Calculations on Zr2Au3In2 in R-3m with SevenNet-l3i5 (machine-learned potential) (remark: doubtful: it relaxed to a cell whose proportions differ from the given one's by over 8%) yield a volume of 22 Å³/atom.
With HSE, we obtain for CsZnInF6 in P312 a theoretical smallest direct gap of 6.808 eV and a hole mass (harmonic mean over directions) of 4.932 m_e.
With HSE, we obtain for Ca4PbTe5 in I4/mmm (at 1 GPa) a theoretical band gap of 1.7 eV.
Calculations on PbSi2Ge3 in Imm2 with sX-LDA yield a theoretical band gap of 0.0 eV.
Calculations on MoNi2Ru in P4/mmm with GGA-PBEsol yield an elastic constant C13 of 207.8 GPa, an elastic constant C33 of 370.5 GPa, an elastic constant C44 of 168.9 GPa, a Drude plasma energy (mean over directions) of 6.471 eV, a Drude plasma energy (in the basal plane) of 6.787 eV and a Drude plasma energy (along c) of 5.787 eV.
With GGA-PBEsol, we obtain for BaSrCrTaO6 in F-43m (remark: not the ground state) a longitudinal speed of sound in a polycrystal of 6.640 km/s, a transverse speed of sound in a polycrystal of 3.855 km/s and an elastic Debye temperature of 549.7 K.
With LDA, we obtain for CsHgInF6 in P312 (remark: doubtful) a hole mass (harmonic mean over directions) of 7.484 m_e.
With DD-r2SCANH+SOC, we obtain for CsLi2Bi in Pmmn a theoretical band gap of 1.0 eV.
Calculations on Mg2NiZn in Fm-3m with r²SCAN yield a density of 4.699 g/cm³, a mean distance to the nearest neighbour of 2.706 Å, a lattice constant a of 6.250 Å and a mean distance from the Zn site to its 8 nearest neighbours of 2.706 Å.
With HSE, we obtain for Ti5S4 in I4/m a density of states within about 0.2 eV of the Fermi level of 0.569 states/eV per atom.
Calculations on In2GaN3 in I-4m2 with PET-OMat-S (machine-learned potential) yield a volume of 15 Å³/atom.
With SevenNet-l3i5 (machine-learned potential), we obtain for Zr6CuGa in Pm-3 (remark: without LO-TO splitting) a highest zone-center phonon frequency of 203 cm-1.